Computed values

Task: estimate the r²SCAN+SOC result for a (101)-oriented tetragonal BaRh$_2$B$_2$ surface (space group No. 139) (3.7 Å thick).
Answer: computed band gap 0.00 eV

Task: estimate the HSE06 result for a (001)-oriented monoclinic Zr$_2$RhAu$_6$ surface (space group No. 12) (6.2 Å thick) (remark: doubtful: it includes the strain energy of another functional's geometry).
Answer: surface energy 1.65 J/m2

Q: What does HISS give for a (11-20)-oriented rhombohedral Pb$_3$Sn$_2$Se$_4$Te surface (space group No. 160) (8.6 Å thick)?
A: The electron affinity is 3.50 eV.

Q: What does HSE06 give for a (010) film of RuCuO4 (about 9 Å thick ({100} on the underlying tetragonal axes), with S for the outermost O)?
A: The density of states within about 0.2 eV of the Fermi level is 0.201 states/eV per atom.

Q: What does LDA+U give for Nb substituting for Hf (site 1 of 2) in Pb3Hf2TiO9 (space group P3m1) (1 in 4) (remark: doubtful: the moment doesn't fit the electron count, so bands are partly filled on this k-mesh)?
A: The computed widest gap near the Fermi level is 2.537 eV and the computed gap between filled and empty levels is 0.000 eV.

Q: What does LDA give for tetragonal SrNi$_2$Ga$_2$ (space group No. 139)?
A: The computed band gap is 0.00 eV.

Task: estimate the rev-vdW-DF2 result for a neutral F vacancy in LiSrZnF6 (space group P312) (27-atom cell, from the pure elements) (remark: doubtful: it includes the strain energy of another functional's geometry).
Answer: formation energy 0.56 eV

Q: What does rev-vdW-DF2 give for tetragonal La$_4$SnPb$_3$O$_4$ (space group No. 107)?
A: The energy of mixing from LaSnO and LaPbO in the P4/nmm structure is 1.730 meV/atom.